{"formula": "Sr3YAg4", "sg": "P4/mmm, no. 123", "xc": "r2SCAN", "reflectance at a wavelength of 450 nm [%]": 44, "reflectance at a wavelength of 550 nm [%]": 41, "reflectance at a wavelength of 633 nm [%]": 35, "reflectance at a wavelength of 650 nm [%]": 36}